Calculated properties

Cu6Ni2Pt3Co (Pmm2, No. 25) by PET-OMat-S (machine-learned potential) → shear modulus (VRH average) 66.49 GPa, VRH Young's modulus 176.8 GPa